{"compound": "thermal ALD of RuSi on Ru/Si-terminated CsCl-type RuSi(110) from Ru(acac)2(CO)2, then SiHCl3, then H2", "system": "doses: 10 Pa for 2 s then 100 Pa for 10 s then 100 Pa for 10 s, with 5 s purges, acac: acetylacetonate", "method": "a mean-field microkinetic model on RPBE//rev-vdW-DF2 (worse than guessing on published processes)", "remark": "this model missed its lab check; the model has no sink for the precursor's carbon, so any that stays limits growth; some by-products' volatility is assumed; saturation is unsure, as dense layers rebuild the surface; no growth of RuSi; that may be false, as this functional puts deposition too far uphill; not yet steady", "net Ru growth per cycle (400 °C) [atoms/nm²]": 0.00, "net Si growth per cycle (400 °C) [atoms/nm²]": -0.10}
{"compound": "single F dopant replacing a host atom 3.1 Å under the W(100) surface", "system": "F displaced from the lattice site after relaxation", "method": "r²SCAN+rVV10 on rescaled rev-vdW-DF2 geometries", "remark": "the same calculation in rev-vdW-DF2 missed its lab check on pure metals", "substitution energy (F taken from gaseous HF minus ½ H2, W returned to solid W) [eV]": 4.66, "segregation energy (from the like site 4.6 Å deep, negative if this site is favored) [eV]": -0.54}